Calculated properties

harmonic transition-state theory on RPBE//rev-vdW-DF2 gives the reaction Hacac* → acac* + H* on Al/Sc-terminated Al3Sc(111) (Hacac: acetylacetone (enol), acac: acetylacetonate) a log10 kf(200 °C) in s⁻¹ of 8.1, a log10 kf(300 °C) in s⁻¹ of 8.9, a log10 kf(400 °C) in s⁻¹ of 9.4, a log10 of the reverse rate constant in s⁻¹ at 300 °C, per site at unit coverages of -3.2 and a log10 of the reactive sticking coefficient at 300 °C of -8.5.
harmonic transition-state theory on r²SCAN+rVV10//rev-vdW-DF2 gives the reaction Rh(C2H4)* → Rh* + C2H4* on Si-terminated MnP-type RhSi(011) (axes b < a < c) (remark: the same calculation in rev-vdW-DF2 missed its lab check on barriers) a log10 kf(200 °C) in s⁻¹ of -1.5, a log10 kf(300 °C) in s⁻¹ of 0.9, a log10 kf(400 °C) in s⁻¹ of 2.6 and a log10 of the reverse rate constant in s⁻¹ at 300 °C, per site at unit coverages of 7.1.
harmonic transition-state theory on r²SCAN+rVV10//rev-vdW-DF2 predicts that the reaction CHCHO* → C2H2* + O* on Ru(10-11) (remark: the same calculation in rev-vdW-DF2 missed its lab check on barriers) has a log10 kf(200 °C) in s⁻¹ of 7.0, a log10 kf(300 °C) in s⁻¹ of 8.1, a log10 kf(400 °C) in s⁻¹ of 8.8 and a log10 of the reverse rate constant in s⁻¹ at 300 °C, per site at unit coverages of -2.3.
harmonic transition-state theory on r²SCAN+rVV10//rev-vdW-DF2 predicts that the reaction CH2C(C)O* + O* → CHC(C)O* + OH* on the Rh(211) surface (remark: the same calculation in rev-vdW-DF2 missed its lab check on barriers; the slab's lower magnetic state isn't used) has a log10 of the forward rate constant in s⁻¹ at 200 °C, per site at unit coverages of -4.4, a log10 of the forward rate constant in s⁻¹ at 300 °C, per site at unit coverages of -1.4, a log10 of the forward rate constant in s⁻¹ at 400 °C, per site at unit coverages of 0.7 and a log10 of the reverse rate constant in s⁻¹ at 300 °C, per site at unit coverages of -2.7.
harmonic transition-state theory on optB88-vdW//rev-vdW-DF2 predicts that the reaction SiH2Cl2* → SiHCl2* + H* on Si-terminated NiSi2(111) (remark: the same calculation in rev-vdW-DF2 missed its lab check on barriers) has a log10 kf(200 °C) in s⁻¹ of 7.0, a log10 kf(300 °C) in s⁻¹ of 7.8, a log10 kf(400 °C) in s⁻¹ of 8.4, a log10 of the reverse rate constant in s⁻¹ at 300 °C, per site at unit coverages of 1.9 and a log10 of the reactive sticking coefficient at 300 °C of -4.3.
harmonic transition-state theory on optB88-vdW//rev-vdW-DF2 gives surface decomposition of W(OH)F4* to WOF4* + H* on the Si termination of tetragonal-phase WSi2(112) (remark: the same calculation in rev-vdW-DF2 missed its lab check on barriers) a log10 kf(200 °C) in s⁻¹ of -0.2, a log10 kf(300 °C) in s⁻¹ of 2.2 and a log10 kf(400 °C) in s⁻¹ of 3.9.
harmonic transition-state theory on RPBE//rev-vdW-DF2 predicts that the reaction Mo(NH2)F2* + H* → Mo(NH2)F* + HF* on Mo/N-terminated β-Mo2N(001) has a log10 of the forward rate constant in s⁻¹ at 200 °C, per site at unit coverages of -4.3, a log10 of the forward rate constant in s⁻¹ at 300 °C, per site at unit coverages of -1.2, a log10 of the forward rate constant in s⁻¹ at 400 °C, per site at unit coverages of 1.0 and a log10 of the reverse rate constant in s⁻¹ at 300 °C, per site at unit coverages of 10.9.
harmonic transition-state theory on optB88-vdW//rev-vdW-DF2 predicts that the reaction CH3CH* + O* → CH3C* + OH* on Mo(321) (remark: the same calculation in rev-vdW-DF2 missed its lab check on barriers) has a log10 of the forward rate constant in s⁻¹ at 200 °C, per site at unit coverages of 3.1, a log10 of the forward rate constant in s⁻¹ at 300 °C, per site at unit coverages of 4.8, a log10 of the forward rate constant in s⁻¹ at 400 °C, per site at unit coverages of 6.0 and a log10 of the reverse rate constant in s⁻¹ at 300 °C, per site at unit coverages of 4.7.
harmonic transition-state theory on RPBE//rev-vdW-DF2 gives Al(CH3)3* → Al(CH3)2* + CH3* on Al-terminated θ-CuAl2(001) with 5.5 preadsorbed Cl atoms per nm² (lateral cell area: 1.46 nm²) (remark: the surface itself rearranges; the layer rearranges into a higher form than its reference, and a lower one may exist; may be too fast, as any rise to the separated fragments isn't counted) a log10 kf(200 °C) in s⁻¹ of 2.0, a log10 kf(300 °C) in s⁻¹ of 3.7, a log10 kf(400 °C) in s⁻¹ of 4.8 and a common logarithm of the reaction probability per surface collision from the gas phase at 300 °C, layer blocking not included of -15.8.
harmonic transition-state theory on rev-vdW-DF2 gives the reaction Ni(CO)3* → Ni(CO)2* + CO* on Al/Ni-terminated NiAl(110) precovered with 5.3 Al(CH3) per nm² (0.94 nm² cell) (remark: this method missed its lab check on clean surfaces' barriers; the barrier may be too low, as DFT didn't follow the whole path) a log10 kf(200 °C) in s⁻¹ of 9.9, a log10 kf(300 °C) in s⁻¹ of 10.5, a log10 kf(400 °C) in s⁻¹ of 10.9 and a log10 of the reverse rate constant in s⁻¹ at 300 °C, per site at unit coverages of 3.1.
harmonic transition-state theory on rev-vdW-DF2 predicts that SiHOC(CH3)(CHC(CH3)(O))* → SiOC(CH3)(CHC(CH3)(O))* + H* on Ir(111) (remark: this method missed its lab check on barriers) has a log10 kf(200 °C) in s⁻¹ of 9.7, a log10 kf(300 °C) in s⁻¹ of 10.3, a log10 kf(400 °C) in s⁻¹ of 10.7 and a log10 of the reverse rate constant in s⁻¹ at 300 °C, per site at unit coverages of 9.9.
harmonic transition-state theory on rev-vdW-DF2 predicts that the reaction Al(CH3CH(CH2)CH3)* + H* → Al* + CH3CH(CH3)CH3* on Al-terminated RuAl(100) (remark: this method missed its lab check on barriers; a lower minimum lies just before the saddle) has a log10 of the forward rate constant in s⁻¹ at 200 °C, per site at unit coverages of -0.9, a log10 of the forward rate constant in s⁻¹ at 300 °C, per site at unit coverages of 1.6 and a log10 of the forward rate constant in s⁻¹ at 400 °C, per site at unit coverages of 3.4.
harmonic transition-state theory on optB88-vdW//rev-vdW-DF2 gives the surface reaction CH3NCH(ad) → CH3N(ad) + CH(ad) on Si-terminated MoSi2(10-11) (hexagonal phase) (remark: the same calculation in rev-vdW-DF2 missed its lab check on barriers; the barrier may be too low, as DFT didn't follow the whole path) a log10 kf(200 °C) in s⁻¹ of 2.5, a log10 kf(300 °C) in s⁻¹ of 4.4, a log10 kf(400 °C) in s⁻¹ of 5.7 and a log10 of the reverse rate constant in s⁻¹ at 300 °C, per site at unit coverages of 1.0.
harmonic transition-state theory on r²SCAN+rVV10//rev-vdW-DF2 predicts that cleavage of iodine from surface-bound AlBr2I, with AlBr2 and I both staying adsorbed, on Al3Ta(110) terminated by aluminum (remark: the same calculation in rev-vdW-DF2 missed its lab check on barriers) has a log10 kf(200 °C) in s⁻¹ of 8.1, a log10 kf(300 °C) in s⁻¹ of 8.9, a log10 kf(400 °C) in s⁻¹ of 9.4, a log10 of the reverse rate constant in s⁻¹ at 300 °C, per site at unit coverages of 11.3 and a log10 of the reactive sticking coefficient at 300 °C of 0.0.
harmonic transition-state theory on RPBE//rev-vdW-DF2 gives the elementary step *AlH2(N(CH3)2) → *AlH2 + *N(CH3)2 on the Al termination of Al3Ti(110) a log10 kf(200 °C) in s⁻¹ of 4.7, a log10 kf(300 °C) in s⁻¹ of 6.2, a log10 kf(400 °C) in s⁻¹ of 7.3, a log10 of the reverse rate constant in s⁻¹ at 300 °C, per site at unit coverages of 8.2 and a log10 of the reactive sticking coefficient at 300 °C of -0.3.
harmonic transition-state theory on RPBE//rev-vdW-DF2 predicts that the reaction WOBr* → WO* + Br* on W(110) has a log10 kf(200 °C) in s⁻¹ of 5.9, a log10 kf(300 °C) in s⁻¹ of 7.0, a log10 kf(400 °C) in s⁻¹ of 7.9 and a log10 of the reverse rate constant in s⁻¹ at 300 °C, per site at unit coverages of 12.0.
harmonic transition-state theory on optB88-vdW//rev-vdW-DF2 predicts that the reaction HiPr-amd* → iPr-amd* + H* on Ni-terminated δ-Ni2Si(100) (axes b < a < c) (HiPr-amd: N,N'-diisopropylacetamidine, iPr-amd: N,N'-diisopropylacetamidinate) (remark: the same calculation in rev-vdW-DF2 missed its lab check on barriers) has a log10 kf(200 °C) in s⁻¹ of 2.5, a log10 kf(300 °C) in s⁻¹ of 4.4, a log10 kf(400 °C) in s⁻¹ of 5.8, a log10 of the reverse rate constant in s⁻¹ at 300 °C, per site at unit coverages of 2.9 and a log10 of the reactive sticking coefficient at 300 °C of 0.0.
harmonic transition-state theory on RPBE//rev-vdW-DF2 gives the reaction TiCl* + H* → Ti* + HCl* on Si/Ti-terminated C54-TiSi2(131) (axes a < b < c) (remark: freeing the products takes more than this barrier; no saddle, and the path may rise further; a reactant or product has no intact minimum) a log10 of the forward rate constant in s⁻¹ at 200 °C, per site at unit coverages of -7.7, a log10 of the forward rate constant in s⁻¹ at 300 °C, per site at unit coverages of -4.0 and a log10 of the forward rate constant in s⁻¹ at 400 °C, per site at unit coverages of -1.3.
harmonic transition-state theory on RPBE//rev-vdW-DF2 predicts that the reaction cyclo[CH2CH2CHCHCH]* → CpH* + H* on Si-terminated IrSi(011) (axes b < a < c) has a log10 kf(200 °C) in s⁻¹ of 1.1, a log10 kf(300 °C) in s⁻¹ of 3.2, a log10 kf(400 °C) in s⁻¹ of 4.7 and a log10 of the reverse rate constant in s⁻¹ at 300 °C, per site at unit coverages of 4.4.
harmonic transition-state theory on RPBE//rev-vdW-DF2 gives detachment of CH2CHCH2 from surface-bound Al(CH2CHCH2), with both CH2CHCH2 and Al staying adsorbed, on Al/Co-terminated CoAl(110) a log10 kf(200 °C) in s⁻¹ of 3.8, a log10 kf(300 °C) in s⁻¹ of 5.5, a log10 kf(400 °C) in s⁻¹ of 6.8 and a log10 of the reverse rate constant in s⁻¹ at 300 °C, per site at unit coverages of 7.4.
harmonic transition-state theory on optB88-vdW//rev-vdW-DF2 predicts that the reaction CH3C(O)NCH* + O* → CH3C(O)NC* + OH* on the Co(0001) surface (remark: the same calculation in rev-vdW-DF2 missed its lab check on barriers; a lower path, on which other bonds change too, may exist) has a log10 of the forward rate constant in s⁻¹ at 200 °C, per site at unit coverages of -1.0, a log10 of the forward rate constant in s⁻¹ at 300 °C, per site at unit coverages of 1.6, a log10 of the forward rate constant in s⁻¹ at 400 °C, per site at unit coverages of 3.4 and a log10 of the reverse rate constant in s⁻¹ at 300 °C, per site at unit coverages of 0.6.
harmonic transition-state theory on r²SCAN+rVV10//rev-vdW-DF2 predicts that the reaction Ni(CH2CHCH2)(Cp)* → Ni(CH2CHCH2)* + (Cp)* on Ni/Si-terminated NiSi(111) precovered with 2.6 Si per nm² (1.16 nm² cell) (remark: the same calculation in rev-vdW-DF2 missed its lab check on clean surfaces' barriers; DFT didn't follow the whole path; may be too fast, as any rise to the separated fragments isn't counted) has a log10 kf(200 °C) in s⁻¹ of 3.3, a log10 kf(300 °C) in s⁻¹ of 5.0, a log10 kf(400 °C) in s⁻¹ of 6.3 and a log10 of the reactive sticking coefficient at 300 °C of 0.0.
harmonic transition-state theory on r²SCAN+rVV10//rev-vdW-DF2 gives the reaction Al(C2H5)3Cl* + TiCpCl2* → Ti(C2H5)CpCl2* + Al(C2H5)2Cl* on Al-terminated γ-TiAl(110) (remark: the same calculation in rev-vdW-DF2 missed its lab check on barriers; the energy of spin polarization is rev-vdW-DF2's; a lower path, on which other bonds change too, may exist; only an estimate, as no saddle converged; the slab's lower magnetic state isn't used; further bonds break past the saddle) a log10 of the forward rate constant in s⁻¹ at 200 °C, per site at unit coverages of -4.5, a log10 of the forward rate constant in s⁻¹ at 300 °C, per site at unit coverages of -1.6 and a log10 of the forward rate constant in s⁻¹ at 400 °C, per site at unit coverages of 0.5.
harmonic transition-state theory on optB88-vdW//rev-vdW-DF2 gives cleavage of hydrogen from surface-bound CH3NHC, with CH2NHC and H both staying adsorbed, on CoSi2(111) terminated by silicon (remark: the same calculation in rev-vdW-DF2 missed its lab check on barriers) a log10 kf(200 °C) in s⁻¹ of -4.4, a log10 kf(300 °C) in s⁻¹ of -1.6, a log10 kf(400 °C) in s⁻¹ of 0.5 and a log10 of the reverse rate constant in s⁻¹ at 300 °C, per site at unit coverages of -0.1.